Computed values

r²SCAN predicts that TlYP2S6 (P21) has a distance to the next valence band of 0.09 eV.
r²SCAN predicts that NaYW2O8 (I-4) has a distance to the next valence band of 0.00 eV.
r2SCAN+rVV10 gives BaYAgSe3 (P21/m) a distance to the next valence band of 0.20 eV.
r2SCAN+rVV10 predicts that Tl2GeCl4 (I4/mmm) has a distance to the next valence band of 2.66 eV.
r²SCAN predicts that TiO2 (P3121) has a distance to the next valence band of 0.00 eV.
r²SCAN predicts that PbPt(PO4)2 (C2/m) has a distance to the next valence band of 0.57 eV.
r²SCAN predicts that Ba3TeO6 (R-3) has a distance to the next valence band of 0.00 eV.
r2SCAN+rVV10 predicts that C8H12O2S (P21) has a distance to the next valence band of 0.00 eV.